silver hollandite (Mn4AgO8), (110) slab, terminated by half a plane of Ag, with O beneath; r2SCAN meta-GGA; local magnetic moment of the topmost Mn atoms 2.99 μ_B
GdTe in Fm-3m, (110) surface, ending in half a plane of GdTe over GdTe; r²SCAN+rVV10; local magnetic moment of the topmost Gd atoms 7.26 μ_B
MnBa2S3 (101) surface in No. 62, Ba-terminated, with 2 S and BaS beneath; r²SCAN+rVV10; local magnetic moment of the topmost Mn atoms 4.07 μ_B
Sn2Mn3 (101) surface in No. 62, Sn-terminated, with 2 Mn beneath; r2SCAN meta-GGA; local magnetic moment of the topmost Mn atoms 4.12 μ_B